DFT results

With DFT (r2SCAN), we obtain for In2YRbF6 (R3) (1.5 GPa) a lowest ω_opt(Γ) (< 0 if imaginary) of 51.54 cm-1. With PET-OMat-S (machine-learned potential), we obtain for Hg3Cd3Se5Te (P3m1) (-1% equibiaxial strain in (10-10)) a lowest ω_opt(Γ) (< 0 if imaginary) of 14.96 cm-1. With DFT-PBEsol, we obtain for MoW2Ta2 (I4mm) a lowest ω_opt(Γ) (< 0 if imaginary) of 96.17 cm-1. Calculations on Zn3MgO4 (R3m) with DFT (r2SCAN) yield a lowest ω_opt(Γ) (< 0 if imaginary) of 67.95 cm-1, a Tr(κ_L)/3 at 300 K of 33.46 W/mK, a lattice thermal conductivity perpendicular to the c axis at 300 K of 37.94 W/mK and an average κ_L at 300 K (isotopically pure) of 36.46 W/mK. Calculations on NbRh3 (Pm-3m) (+1.5% biaxial strain in the (110) plane) with hybrid DFT (HSE06) yield a lowest ω_opt(Γ) (< 0 if imaginary) of 126.1 cm-1. With MACE-MPA-0 (machine-learned potential), we obtain for Al5PtCo4 (P4/mmm) a lowest ω_opt(Γ) (< 0 if imaginary) of 67.13 cm-1. With DFT-PBEsol, we obtain for MgCd5S4Te2 (P3m1) a lowest ω_opt(Γ) (< 0 if imaginary) of 19.92 cm-1. Calculations on Sn2Ru2Ba (I4/mmm) with hybrid DFT (HSE06) yield a lowest ω_opt(Γ) (< 0 if imaginary) of 75.80 cm-1. Calculations on In3AsS3 (Cm) (uniaxial ε_[001] = +4.5%, ε_⊥ = 0) with hybrid DFT (HSE06) yield a lowest ω_opt(Γ) (< 0 if imaginary) of 40.67 cm-1. Calculations on TlK2Cl3 (Immm) with DFT (r2SCAN) yield a lowest ω_opt(Γ) (< 0 if imaginary) of 45.73 cm-1, a direction-averaged optical dielectric constant of 2.804 and a direction-averaged n(0) of 1.674. With DFT (r2SCAN), we obtain for hcp Ag (P63/mmc) a lowest ω_opt(Γ) (< 0 if imaginary) of 64.02 cm-1. Calculations on KTlSeS (Ima2) (+0.75% uniaxial strain along [010]) with DFT-PBEsol yield a lowest ω_opt(Γ) (< 0 if imaginary) of 41.61 cm-1. Calculations on LaBaSi2Ge2 (P-3m1) with DFT-PBEsol yield a lowest ω_opt(Γ) (< 0 if imaginary) of 73.52 cm-1, a phonon contribution to the basal-plane electrical resistivity at 300 K of 34.00 μΩ-cm, a phonon-induced electrical resistivity in the c direction at 300 K of 95.79 μΩ-cm, a λ_e-ph of 0.835 and an electron mean free path (EMFP) at 300 K of 3.857 nm. Calculations on WLiKO4 (I-4) with PET-OMat-S (machine-learned potential) yield a lowest ω_opt(Γ) (< 0 if imaginary) of 81.01 cm-1. Calculations on CuLaBaS4 (I4mm) with DFT (r2SCAN) yield a lowest ω_opt(Γ) (< 0 if imaginary) of 67.17 cm-1. Calculations on La4O4TeS (Cmmm) (+0.8% equibiaxial strain in (100)) with DFT-PBEsol yield a lowest ω_opt(Γ) (< 0 if imaginary) of 44.86 cm-1, a direction-averaged optical dielectric constant of 6.376 and a direction-averaged n(0) of 2.525. Calculations on Au5Sr (F-43m) with DFT-PBEsol yield a lowest ω_opt(Γ) (< 0 if imaginary) of 38.30 cm-1, a λ_e-ph of 0.373 and an electron mean free path (EMFP) at 300 K of 8.736 nm. Calculations on TiNbMoPt (F-43m) with hybrid DFT (HSE06) yield a lowest ω_opt(Γ) (< 0 if imaginary) of 148.5 cm-1. With DFT-PBEsol, we obtain for NbAl2LiO6 (R3) a lowest ω_opt(Γ) (< 0 if imaginary) of 223.8 cm-1, a direction-averaged optical dielectric constant of 4.208, a direction-averaged n(0) of 2.051 and a birefringence (n_e − n_o) of -0.100. Calculations on AlTiIrNb (F-43m) with HISS (remark: not the ground state) yield a lowest ω_opt(Γ) (< 0 if imaginary) of 177.1 cm-1. Calculations on CoW2Ti (Imm2) with hybrid DFT (HSE06) yield a lowest ω_opt(Γ) (< 0 if imaginary) of 146.4 cm-1. With DFT-PBEsol, we obtain for K2NaRhI4Br2 (C2/m) a lowest ω_opt(Γ) (< 0 if imaginary) of -31.30 cm-1, a direction-averaged optical dielectric constant of 4.040 and a direction-averaged n(0) of 2.010. Calculations on Mn2CoFe3 (P4/mmm) (2.5 GPa) with DFT-PBEsol (remark: doubtful) yield a lowest ω_opt(Γ) (< 0 if imaginary) of 129.4 cm-1. Calculations on Ti2TaSiC4 (P3m1) with DFT-PBEsol yield a lowest ω_opt(Γ) (< 0 if imaginary) of 74.85 cm-1.